Simulation summary

vanadium pentasulfide (Pmmn, no. 59) | rVV10 | electron effective mass m*: 1.17 m₀
BaIn2O4 (R-3m, no. 166) | HSE06+D3 | elastic modulus C44: 39.64 GPa | ν (Hill average): 0.362
Al4W2Mo3 (P-3m1, no. 164) | r²SCAN | volumetric mass density: 9.232 g/cm^3 | average nearest-neighbour interatomic distance: 2.607 Å | a: 4.454 Å | c lattice constant: 7.993 Å | mean distance d_avg of the 14 nearest atoms from the Al site: 2.887 Å
Nb8Cd (I4/mmm, no. 139) | HSE | enthalpy of formation: 0.06 eV atom⁻¹
BaTl2Se2O8 (R-3m, no. 166), +3.6% shear strain between [0001] and [11-20] | r²SCAN (remark: doubtful) | directionally averaged hole effective mass (harmonic mean): 2.175 m₀
Ag3AlS4 (Fmm2, no. 42) | GGA-PBEsol | density of states within about 0.4 eV of the Fermi energy: 0.597 states/eV per atom
Rh4Co4Hg4Al3Ga (P-43m, no. 215), at 6 GPa | GGA-PBEsol (remark: doubtful: the average over energy may be far from the value at the Fermi level itself, and can even change the other way) | density of states within about 0.4 eV of the Fermi energy: 0.837 states/eV per atom
MnMoPtNi (Pmmm, no. 47), on the lattice of VMoPtNi | WC (remark: doubtful) | net magnetization: 0.29 μB/atom
AgNi (P4/mmm, no. 123) | WC | enthalpy of formation: 0.28 eV atom⁻¹
UFe2Si2 (I4/mmm, no. 139), +1.5% biaxial strain in the (001) plane | SevenNet-l3i5 (machine-learned potential) | energy relative to the unstrained structure: 6.306 meV per atom | average in-plane stress (tensile positive): 4.588 GPa
AlSr2NbO6 (P4/mmm, no. 123), P4/mmm order with 67% unlike pairs | LDA (remark: doubtful: it includes the strain energy of another functional's geometry) | total energy with respect to the P4/mmm configuration with 33% unlike-atom pairs: -14.01 meV per atom
Te2Se (P6_3mc, no. 186), +3% uniaxial strain along [0001] | r2SCAN+D3(BJ) | electron effective mass m*: 0.13 m₀
La4SiGe3 (Cm, no. 8) | BEEF-vdW (remark: doubtful: it includes the strain energy of another functional's geometry) | enthalpy of formation: -0.79 eV atom⁻¹
Zr4IrRhCo2 (Amm2, no. 38) | GGA-PBEsol | enthalpy of formation: -0.56 eV atom⁻¹
R-phase NiTi (P-3, no. 147), +3.38% shear strain between [0001] and [1-100] | r²SCAN | average nearest-neighbour interatomic distance: 2.463 Å | shortest Ti nearest-neighbour distance: 2.388 Å | maximum first-shell bond length around titanium: 3.265 Å
CdHgZn3Se5 (R3m) | Stillinger-Weber (force field) | Hill-averaged shear modulus G_H: 27.05 GPa | Young's modulus (Voigt–Reuss–Hill average): 70.72 GPa | elastic modulus C11: 109.2 GPa | elastic modulus C12: 45.97 GPa | elastic modulus C13: 37.60 GPa | elastic modulus C33: 92.29 GPa
Fe2Co7Pt3 (Cm, no. 8), -3% biaxial strain in the (001) plane, other dimensions held | HSE12s (remark: doubtful: the run may have ended in a false, metastable or unconverged electronic or spin state) | density of states within about 0.4 eV of the Fermi energy: 0.296 states/eV per atom | spin polarisation in the vicinity of the Fermi level: -32.73 % | largest single-site spin moment (m_max): 3.499 μB
RhCo7 (Fm-3m, no. 225), +3% biaxial strain in the (001) plane | SOGGA | calculated E_gap: 0.00 eV
Sc4Si5Ge3 (Cm, no. 8) | r²SCAN | enthalpy of formation: -0.53 eV atom⁻¹
HfRuIn5 (P4/mmm) | HSE | calculated E_gap: 0.00 eV
TaRh (Pmma, no. 51) | HSE | average volume per atom: 15.5 Å3/atom
Ca3Mn2FeO9 (P3m1, no. 156) | HSE | largest single-site spin moment (m_max): 3.544 μB
Hf2CrMoN2 (Amm2, no. 38) | PET-OMat-S (machine-learned potential) (remark: without LO-TO splitting) | highest optical phonon frequency at Γ: 590 1/cm
Ti3WCoAl5 (P4mm) | PET-OMat-S (machine-learned potential) | average volume per atom: 15.1 Å3/atom